Computed values

According to DFT-HSE06, N interstitial migration in diamond-cubic silicon (singly positive) (remark: The lowest form's or the saddle's largest moves, in the smaller cell and then in HSE06, add up to over 0.8 Å, so HSE06's value is less sure) has a migration barrier (along [0 1 1]) of 1.44 eV. According to r2SCAN on a learned potential's paths, Ca migration by the vacancy mechanism in CaTa4O11 in P6322 (charge: 2, path: the easiest) has a migration barrier of 1.95 eV. According to RPA+ on r2SCAN's orbitals, Cl migration by the vacancy mechanism in Al2O3 (θ-phase, on O's site, paired with a vacancy of O, charge +3) (remark: this method missed its lab check) has a migration barrier (along [0 1 0]) of 2.43 eV. According to r2SCAN+rVV10 on a learned potential's paths, Ag migration by the interstitial mechanism in chalcopyrite AgInSe2 in I-42d (charge: 1, path: the easiest) has a migration barrier of 0.05 eV.